DFT results

crystal & space group & theory & isotropic aggregate VS [km s⁻¹] & elastic-constant Debye temperature TD [K] \\
\hline
Mo3Ta3C5N & P2, monoclinic & r2SCAN & 4.215 & 629.9 \\
Zn2HgMgCd4Te8 & Imm2, orthorhombic & PET-OMAD-S+D3(BJ) (machine-learned potential) & 1.547 & 164.4 \\
Be2Si2AsP3 & C2, monoclinic & r2SCAN & 5.008 & 637.1 \\
Mg3Te2Se & Immm, orthorhombic & HSE06 & 2.784 & 317.5 \\
K4Ba4Hg4BiSb3 & P-43m & SevenNet-l3i5 (machine-learned potential) & 1.035 & 102.7 \\
ordered Ta0.5Nb1.5Ga & Amm2, orthorhombic & PET-OMAD-S (machine-learned potential) & 2.407 & 313.9 \\
Zn2Co5Mn & I4/mmm, tetragonal & PBEsol & 2.860 & 427.7 \\
SnNi3Sc2Ge & Pm, monoclinic & MACE-MPA-0 (machine-learned potential) & 2.789 & 368.1 \\